According to PBEsol, Ga₃As₂N [Cmc2₁] has an E_mix (ref. GaN and GaAs, both P63mc) of 109.3 meV atom⁻¹.